First-principles data

r²SCAN gives an O atom (bonded to 2 In and 2 Zn; 2.66 Å from the defect) at interstitial H (charge -1; as H on metal; nearest metals Zn at 1.6 Å, Zn at 1.7 Å, In at 3.0 Å, Zn at 3.3 Å and In at 3.4 Å) in a-InZnO (In:Zn = 2:1) (remark: not checked against measurements; a learned potential made the glass; usually not the lowest form at this charge; without the cell's charged background, about 0.2 eV higher per unit of positive charge; with the core hole its sign may differ) an initial-state ΔBE(O 1s) vs. the O mean in the defect-free film of -0.50 eV and an initial-state chemical shift of the O 1s XPS binding energy from the same atom's defect-free value of -0.16 eV.
detailed balance with unit sticking on rev-vdW-DF2 gives O2/Rh(211) (remark: this method missed its lab check on binding energies; some starts fell apart, so it may be short-lived) a log10(k_des/s⁻¹) at 200 °C of -6.6, a log10(k_des/s⁻¹) at 300 °C of -2.6 and a log10(k_des/s⁻¹) at 400 °C of 0.2.
r²SCAN predicts that dissolved Al in hexagonal MoP (P-6m2, No. 187) (chemical-potential range limited by precipitation of the pure elements or by vacancies forming spontaneously, without other compounds as competing phases) (remark: this method missed its lab check) has a Q (V_P mechanism, equilibrium, Mo-rich, from the most stable site) of 3.76 eV and an activation energy for P-vacancy-mediated diffusion at equilibrium under P-rich conditions, referenced to the most stable site of 6.02 eV.
GGA-PBEsol gives antipolar orthorhombic Pbca Hf0.5Zr0.5O2 with a scandium cation fraction of 6.25% and a compensating oxygen-vacancy concentration of 1.56% of O sites (Hf15Zr15Sc2O63 SQS supercell, one configuration, matched to the polar phase's (111) plane at +1% biaxial strain, own lowest-energy orientation) (remark: not checked against measurements) a relative energy (polar Pca2_1 film = 0) of -8.6 meV per formula unit.